{"compound": "orthorhombic CuBSSe", "space_group": "I212121, no. 24", "system": "substitutional aluminum on the boron site, 1 in 10", "method": "PBEsol", "ΔE_sub [eV]": -1.33}